When a neutral vacant O site in Ba3LaO4 [C2/m, No. 12] is calculated with r2SCAN with the RPA's correction, the energy of a vacancy of O with the RPA's correction is 6.73 eV.
We ran r2SCAN with the RPA's correction on a neutral O vacancy in BiAl(BO3)2 [R-3] and found that its energy of a vacancy of O with the RPA's correction is 6.10 eV.